{"formula": "Ag₃InGa₂Se₆", "sg": "C2/m", "case": "uniaxial strain ε = +3% along [100]", "xc": "r2SCAN", "unit-cell edge length a [Å]": 6.852, "density [g/cm³]": 6.795}
{"formula": "Heusler Co₂FeSi", "xc": "PBEsol", "unit-cell edge length a [Å]": 5.545, "density [g/cm³]": 7.863, "mean distance to the closest neighbouring atom [Å]": 2.401, "shortest bond length from Fe to its first coordination sphere [Å]": 2.401, "maximum first-shell Fe–neighbour separation r_max [Å]": 2.401, "experimental value": "a = 5.64 Å (Heusler)"}